- Ag2GaAlSe4 in I-4, Al vacancy: r²SCAN+rVV10 with HSE06 band edges charge-state transition level (2-/3-) referenced to the VBM 1.43 eV, charge-state transition level (2-/3-) under the CBM 0.45 eV
- ordered Mg$_{0.25}$Cd$_{0.75}$Te in No. 38, antisite Cd on the Mg sublattice, at the chemical potential limit most favorable to the defect: r²SCAN+rVV10 with HSE06 band edges charge-state 0 formation energy (E$_{F}$ at the VB maximum) -0.01 eV
- Ca$_{7}$Ni$_{4}$Sn$_{13}$ (100) surface in No. 83, terminated by a half-occupied layer of Ca, with Sn beneath: r²SCAN work function Φ 3.21 eV
- wurtzite GaN in P63mc, Ge on Ga's site next to P on N's site: HSE E$_{bind}$ (positive means attraction) for (Ge$_{\mathrm{Ga}}$-P$_{\mathrm{N}}$)$^{•}$ formed from Ge$_{\mathrm{Ga}}^{•}$ + P$_{\mathrm{N}}^{×}$ 0.14 eV
- SnP$_{2}$N$_{4}$ (110) surface in No. 35, terminated by a half-occupied layer of Sn$_{2}$N$_{4}$, with 2 N beneath, from the bulk band edges: r²SCAN CBM depth below vacuum 3.21 eV
- SbS$_{2}$ (001) surface in No. 12, Sb-terminated, with S beneath, from the bulk band edges: HSE valence band maximum below the vacuum level 5.07 eV
- CuBSe2 in Pna21, F on Se's site, site 4a at 0.11 0.14 0.61: r²SCAN with HSE06 band edges zero-phonon line energy E$_{ZPL}$ for capture of a hole by the defect with charge 0 1.38 eV, Franck–Condon relaxation energy on hole trapping by the 0 charge state 0.36 eV, ⟨ħω⟩ (h⁺ capture, initial q = 0) 41 meV, lower-bound Huang-Rhys factor for capture of a hole by the defect with charge 0 8.9, classical activation barrier to radiationless hole capture at a centre of charge 0 0.71 eV, PL band maximum ħω_max for radiative capture of a VBM hole in charge state 0 1.02 eV
- perovskite-type LaRh$_{3}$B (111) surface, terminated by a half-occupied layer of B, with LaRh$_{3}$ beneath: r²SCAN work function Φ 3.98 eV
- CdZn3S4 in P-43m, interstitial S: r²SCAN with HSE06 band edges no. of unpaired e⁻ (charge +2) 0.00, no. of unpaired e⁻ (charge +1) 1, no. of unpaired e⁻ (charge 0) 0.00
- Nb3Sb2Te5 in I-43m, interstitial H: r²SCAN with HSE06 band edges charge-state transition level (+/0) referenced to the VBM 1.10 eV, donor ionization energy (+/0) 0.15 eV
- In$_{2}$Se$_{3}$ in No. 44, Cr-on-In substitution: r²SCAN+rVV10 with HSE06 band edges charge-state transition level (+/0) referenced to the VBM 0.15 eV, donor ionization energy (+/0) 0.98 eV, acceptor ionization energy (0/-) 0.79 eV, charge-state transition level (0/-) under the CBM 0.34 eV
- AgPO$_{3}$ in No. 14, O self-interstitial, at the chemical potential limit most favorable to the defect: r²SCAN with HSE06 band edges (remark: further charges may be stable) charge-state 0 formation energy (E$_{F}$ at the VB maximum) 2.64 eV, charge-state -1 formation energy (E$_{F}$ at the VB maximum) 3.04 eV, charge-state -2 formation energy (E$_{F}$ at the VB maximum) 5.42 eV
- Sn0.857Mo0.143S2 in P-3m1, random alloy: r²SCAN+rVV10 formation energy from the elements -0.53 eV/atom
- Hf3TiO8 in P-1, (-112) surface, ending in 2 O over 3 O: r²SCAN outward shift δz of outer O atoms with respect to mid-slab 0.08 Å
- ordered Ga$_{0.75}$Al$_{0.25}$P in No. 215, Ga monovacancy: r²SCAN with HSE06 band edges emission bandwidth at 300 K for electron capture by a center of charge -1 0.27 eV
- ullmannite NiSbS (110) surface, S-terminated, with Ni beneath: r²SCAN surface energy per unit area 0.74 J m-2